Simulation summary

crystal; symmetry; case; method; result
Cd2SeTe; R3m; -1% biaxial strain in the (0001) plane; revPBE+D3(BJ); wavenumber of the lowest-lying optical phonon at the Brillouin zone centre (negative if imaginary) 22.92 1/cm
germanium monosulfide (GeS); F-43m; -; rev-vdW-DF2; total-energy difference E − E_Cmcm 330.0 meV/atom